r²SCAN gives SrPd2In3 [Cmcm, No. 63] a density of states at the Fermi level of 0.43 per eV per atom. r²SCAN predicts that Rh4GaGe3 [R3, No. 146] has a density of states at the Fermi level of 0.61 per eV per atom. r²SCAN gives LaMgGa [Pnma, No. 62] a density of states at the Fermi level of 0.33 per eV per atom. r2SCAN+rVV10 predicts that Ba5PbI4 [I4/m, No. 87] has a density of states at the Fermi level of 0.44 per eV per atom.